1. C$_{15}$H$_{14}$Cl$_2$ (P-1): r²SCAN+rVV10 conduction-band effective mass along the [10−1] axis 1.2 m_0, electron effective mass m$_e$* (5° off the b-axis) 7.7 m_0
2. C$_{13}$H$_{12}$F$_2$N$_2$O$_4$ (Pc): r²SCAN+rVV10 electron effective mass along a direction 5° from [100] 2.6 m_0, effective mass of electrons at an angle of 5° to the normal of the ab plane 6.0 m_0
3. Ba6ZnCo5Si6O24 (P1): r²SCAN+U electron effective mass at 2° from the normal to the bc plane 0.56 m_0, effective mass of electrons at an angle of 15° to the normal of the ab plane 0.59 m_0, electron effective mass m$_e$* (15° off the b-axis) 0.61 m_0
4. Cu3NiBr8 (C2/m): r²SCAN+U+rVV10 c-axis electron effective mass 3.9 m_0, electron effective mass along b 4.0 m_0
5. AcMnO$_4$ (I4$_1$/amd): r²SCAN+U electron eff. mass (ab plane) 10 m_0, c-axis electron effective mass 2.1 m_0
6. C$_{14}$H$_{12}$CuN$_4$O$_4$ (P2$_1$/c): r²SCAN+rVV10 electron effective mass at 4° from [10−1] 43 m_0
7. SrCuN (C2/c): r²SCAN electron effective mass at 3° from the normal to the bc plane 0.16 m_0, conduction-band effective mass at 3° from the c axis 0.35 m_0, electron effective mass along b 0.46 m_0
8. ZnAmCl$_4$ (I4$_1$/a): r²SCAN+rVV10 electron eff. mass (ab plane) 0.37 m_0, c-axis electron effective mass 0.44 m_0
9. BaCaGaF$_7$ (P2/c): r²SCAN conduction-band effective mass at 5° from the c axis 0.60 m_0, effective electron mass m*$_e$ (⊥ to that direction) 0.57 m_0
10. CsLiB$_2$Cl$_8$ (R-3): r²SCAN+rVV10 electron eff. mass (ab plane) 1.4 m_0, c-axis electron effective mass 9.5 m_0
11. VS$_3$O$_9$ (Cc): r²SCAN+U electron effective mass at 21° from [101] 29 m_0
12. LaInMo$_2$O$_8$ (P-3m1): r²SCAN+U electron eff. mass (ab plane) 1.2 m_0, c-axis electron effective mass 10 m_0
13. KHg$_2$RhF$_8$ (P2/m): r²SCAN electron effective mass along b 0.60 m_0, electron effective mass along a direction 8° from [100] 0.71 m_0, effective mass of electrons at an angle of 8° to the normal of the ab plane 0.95 m_0
14. CsUVBr$_6$ (P312): r²SCAN+U+rVV10 electron eff. mass (ab plane) 10 m_0, c-axis electron effective mass 14 m_0
15. Li$_2$Ni$_5$O$_{10}$ (C2/m): r²SCAN+U electron effective mass at 5° from [101] 1.7 m_0, electron effective mass along b 2.4 m_0, electron effective mass at 2° from [10−1] 4.4 m_0
16. FrCmSe$_4$ (P4/nbm): r²SCAN+rVV10 electron eff. mass (ab plane) 0.36 m_0, c-axis electron effective mass 2.3 m_0